formula & space group & system & method & result \\
\hline
gallium aluminum nitride (Ga5AlN6) & P31m, No. 157 & under biaxial strain of +4.5% in the (0001) plane, other dimensions fixed & PET-OMat-S (machine-learned potential) & energy relative to the unstrained cell 57.81 meV/atom; mean in-plane stress, positive in tension 15.94 GPa \\
Ti2CoCu intermetallic & P4/mmm, No. 123 & under biaxial strain of -2% in the (100) plane & SevenNet-0 (machine-learned potential) & energy relative to the unstrained cell 0.382 meV/atom; mean in-plane stress, positive in tension -0.083 GPa \\
cerussite (PbCO3) & - & under biaxial strain of -1% in the (001) plane & DFT (PBE) & energy relative to the unstrained cell 0.775 meV/atom; mean in-plane stress, positive in tension -0.695 GPa \\
MgCdSSe & Pmm2, No. 25 & ε = +1% along [010], all other strain components zero & CHGNet 0.3.0 (machine-learned potential) & energy relative to the unstrained cell 0.500 meV/atom; uniaxial stress, positive in tension 0.594 GPa \\